Crystal  System  Functional  Remark  Log10 of the binding constant at 25 °C
the aqueous equilibrium [Ru(C3H4N2)(H2O)5]³⁺ + C3H4N2 ⇌ [Ru(C3H4N2)2(H2O)4]³⁺ + H2O  ligand, in any protonation state: pyrazole  r²SCAN-D4/SMD//B3LYP-D4 with no outer waters  the same calculation in ωB97M-V/SMD missed its lab check; the method's mean absolute error on like measurements is 8.8 log units  9.1
ligand substitution [Cu(H2O)6]²⁺ + C2H3O2⁻ ⇄ [Cu(C2H3O2)(H2O)5]⁺ + H2O in aqueous medium  ligand, in any protonation state: acetate  r²SCAN-D4/SMD//B3LYP-D4 with 12 explicit outer waters  the same calculation in ωB97M-V/SMD missed its lab check; the method's mean absolute error on like measurements is 1.9 log units  3.4
reaction of [Fe(H2O)6]³⁺ with C5H5N in water to yield [Fe(C5H5N)(H2O)5]³⁺ and H2O  ligand, in any protonation state: pyridine  ωB97M-V/C-PCM//B3LYP-D4 with no outer waters  the same calculation in ωB97M-V/SMD missed its lab check  5.0
formation of [Ga(H2PO4)(H2O)5]²⁺ from [Ga(H2O)6]³⁺ and H2PO4⁻ in aqueous solution with release of H2O  ligand, in any protonation state: phosphate  LC-ωPBE-D3(BJ)/SMD//B3LYP-D4 with no outer waters  the same calculation in ωB97M-V/SMD missed its lab check; the method's mean absolute error on like measurements is 8.8 log units  11.6